{"compound": "Ca2Pd6Sb3", "space_group": "P-62m", "system": "(10-10) surface, 19.7 Å film", "method": "PET-OMat-S (machine-learned potential)", "surface formation energy [J m⁻²]": 0.5}